{"compound": "RuRhIn2", "space_group": "P4/mmm", "method": "r²SCAN", "ε_2^inter(0.5 eV)": 30, "ε_2^inter(0.75 eV)": 19, "ε_2^inter(1 eV)": 18, "ε_2^inter(1.25 eV)": 17, "ε_2^inter(1.5 eV)": 19, "ε_2^inter(2 eV)": 15}
{"compound": "Mg4Pd3Sn8", "space_group": "P-4m2", "method": "r²SCAN", "ε_2^inter(3 eV)": 12, "ε_2^inter(5 eV)": 4.0}
{"compound": "Ba3Pd2Bi3", "space_group": "Cmcm", "method": "r2SCAN+rVV10", "ε_2^inter(3 eV)": 11, "ε_2^inter(5 eV)": 6.4}
{"compound": "BaIn3Sn2", "space_group": "C2/m", "method": "r²SCAN", "ε_2^inter(0.5 eV)": 47, "ε_2^inter(0.75 eV)": 38, "ε_2^inter(1 eV)": 39, "ε_2^inter(1.25 eV)": 36, "ε_2^inter(1.5 eV)": 33, "ε_2^inter(2 eV)": 28}
{"compound": "Hf2TiNi2", "space_group": "Immm", "method": "r²SCAN", "ε_2^inter(3 eV)": 14, "ε_2^inter(5 eV)": 7.7}
{"compound": "Ca2ZnAl7", "space_group": "P-4m2", "method": "r²SCAN", "ε_2^inter(3 eV)": 21, "ε_2^inter(5 eV)": 4.0}
{"compound": "Zr3PdN", "space_group": "Cmcm", "method": "r²SCAN", "ε_2^inter(0.5 eV)": 52, "ε_2^inter(0.75 eV)": 37, "ε_2^inter(1 eV)": 31, "ε_2^inter(1.25 eV)": 31, "ε_2^inter(1.5 eV)": 27, "ε_2^inter(2 eV)": 20}
{"compound": "Y2Mg7", "space_group": "Cmcm", "method": "r²SCAN", "ε_2^inter(0.5 eV)": 111, "ε_2^inter(0.75 eV)": 75, "ε_2^inter(1 eV)": 47, "ε_2^inter(1.25 eV)": 36, "ε_2^inter(1.5 eV)": 25, "ε_2^inter(2 eV)": 15}
{"compound": "Th2AsI2", "space_group": "P-3m1", "method": "r2SCAN+rVV10", "ε_2^inter(3 eV)": 2.2, "ε_2^inter(5 eV)": 11}
{"compound": "Ba2MgRh2", "space_group": "Immm", "method": "r²SCAN", "ε_2^inter(0.5 eV)": 17, "ε_2^inter(0.75 eV)": 19, "ε_2^inter(1 eV)": 18, "ε_2^inter(1.25 eV)": 16, "ε_2^inter(1.5 eV)": 20, "ε_2^inter(2 eV)": 16}
{"compound": "SbTeSe", "space_group": "C2/m", "method": "r2SCAN+rVV10", "ε_2^inter(3 eV)": 26, "ε_2^inter(5 eV)": 4.6}
{"compound": "LaRhZn", "space_group": "P-62m", "method": "r²SCAN", "ε_2^inter(0.5 eV)": 67, "ε_2^inter(0.75 eV)": 54, "ε_2^inter(1 eV)": 45, "ε_2^inter(1.25 eV)": 37, "ε_2^inter(1.5 eV)": 24, "ε_2^inter(2 eV)": 21}
{"compound": "Y5S4", "space_group": "R-3m", "method": "r²SCAN", "ε_2^inter(3 eV)": 3.0, "ε_2^inter(5 eV)": 3.7}
{"compound": "NbNi2Zn", "space_group": "Fm-3m", "method": "r²SCAN", "ε_2^inter(3 eV)": 21, "ε_2^inter(5 eV)": 7.1}
{"compound": "Ca2Pd3Sb2", "space_group": "C2/m", "method": "r²SCAN", "ε_2^inter(3 eV)": 8.4, "ε_2^inter(5 eV)": 6.0}
{"compound": "MgTlP", "space_group": "R-3m", "method": "r2SCAN+rVV10", "ε_2^inter(0.5 eV)": 0.00, "ε_2^inter(0.75 eV)": 0.16, "ε_2^inter(1 eV)": 0.14, "ε_2^inter(1.25 eV)": 0.27, "ε_2^inter(1.5 eV)": 0.82, "ε_2^inter(2 eV)": 5.6}
{"compound": "Hf2Zn3In3", "space_group": "Pmmm", "method": "r²SCAN", "ε_2^inter(3 eV)": 19, "ε_2^inter(5 eV)": 13}
{"compound": "HfTiPd4Zn2", "space_group": "P4/mmm", "method": "r²SCAN", "ε_2^inter(3 eV)": 11, "ε_2^inter(5 eV)": 11}
{"compound": "ScPd2Ga2Sn", "space_group": "P-3m1", "method": "r²SCAN", "ε_2^inter(0.5 eV)": 65, "ε_2^inter(0.75 eV)": 43, "ε_2^inter(1 eV)": 32, "ε_2^inter(1.25 eV)": 31, "ε_2^inter(1.5 eV)": 27, "ε_2^inter(2 eV)": 17}
{"compound": "Ca2LaRuC4", "space_group": "C2/m", "method": "r²SCAN", "ε_2^inter(0.5 eV)": 17, "ε_2^inter(0.75 eV)": 11, "ε_2^inter(1 eV)": 12, "ε_2^inter(1.25 eV)": 11, "ε_2^inter(1.5 eV)": 9.8, "ε_2^inter(2 eV)": 10}
{"compound": "La4Ir3", "space_group": "I-43d", "method": "r²SCAN", "ε_2^inter(3 eV)": 18, "ε_2^inter(5 eV)": 9.3}
{"compound": "Y2Pd5Zn2In", "space_group": "P4/mbm", "method": "r²SCAN", "ε_2^inter(3 eV)": 9.7, "ε_2^inter(5 eV)": 7.7}
{"compound": "InSb3", "space_group": "Amm2", "method": "r2SCAN+rVV10", "ε_2^inter(0.5 eV)": 108, "ε_2^inter(0.75 eV)": 61, "ε_2^inter(1 eV)": 46, "ε_2^inter(1.25 eV)": 36, "ε_2^inter(1.5 eV)": 38, "ε_2^inter(2 eV)": 29}
{"compound": "LaIrPdSn2", "space_group": "P4/nmm", "method": "r²SCAN", "ε_2^inter(0.5 eV)": 33, "ε_2^inter(0.75 eV)": 24, "ε_2^inter(1 eV)": 21, "ε_2^inter(1.25 eV)": 20, "ε_2^inter(1.5 eV)": 25, "ε_2^inter(2 eV)": 15}